DFT results

ε-FeSi in P213, Na substituting for Fe, 1 in 16 / MS0 / net spin moment of the cell 12.95 μB / largest spin moment on one atom 1.594 μB
Ba2PN3 in Cmcm, no. 63 / SCAN / mean electron effective mass 0.56 electron masses
Pt3Al in Pm-3m, no. 221, Mo at the Al position (MoAl), 1 in 8 / DFT (PBEsol) / density of states within about 0.4 eV of the Fermi level 0.532 states/eV per atom
In3Ga2Sn2 in C2/m, no. 12, (100)-oriented surface, 10.2 Å film / vdW-DF-C09 (remark: doubtful: it includes the strain energy of another functional's geometry) / surface energy 0.6 J/m²
Ru2IrO6 in P-3m1, no. 164 / hybrid DFT (HSE06) (remark: doubtful: it includes the strain energy of another functional's geometry) / formation energy -0.7 eV per atom
AlPO4 in Cmcm, no. 63, Ge at the P position (GeP), 1 in 8 / optB88-vdW (remark: doubtful: it includes the strain energy of another functional's geometry) / substitution energy 4.4 eV
Sr3Ni4Ge4 in I-43m, no. 217 / BEEF-vdW / density of states within about 0.4 eV of the Fermi level 0.622 states/eV per atom
BaNiO3 in P63mc / DD-r²SCANH / calculated widest gap near the Fermi level 3.464 eV / calculated gap between filled and empty levels 3.464 eV
SbAsTe3 in C2/m, sheet, 2 layers / rVV10 / ionization potential 4.9 eV
AlNbO4 in P2, P substituting for O (site 4 of 6), 1 in 24 / DFT (r2SCAN) (remark: doubtful: differences from other cells or methods may come from unequal k-meshes, smearings or other settings) / largest spin moment on one atom 0.473 μB
GaAl4N5 in I4/m, no. 87, (110)-oriented surface, 9.1 Å film / hybrid DFT (HSE06) / ionization potential 5.5 eV
IrPtGe4 in I4_1/amd, no. 141, (110)-oriented surface, 8.4 Å film / hybrid DFT (HSE06) / work function 4.9 eV